crystal, case, theory, remark, "Bader atomic charge of the N atom taking part in the reaction, at the transition state [e]", "Bader atomic charge of the Mo atom taking part in the reaction, at the transition state [e]", "Bader atomic charge of the C atom taking part in the reaction, at the transition state [e]"
"NH2/NH-terminated amorphous Si3N4 (4.3 NH2/nm², 4.3 NH/nm²)", "reaction Mo(CO)6 → Mo(CO)5* + CO at a full inhibitor layer of pivalic acid (bound by tBuCOOH + NH2* → C5H9O2* + NH3; 3.4 per nm²), less one molecule per cell,, 1.16 nm² cell", r²SCAN+rVV10, one patch of a glass that a learned potential made; the slab has a lower form, -1.59, 1.39, 1.19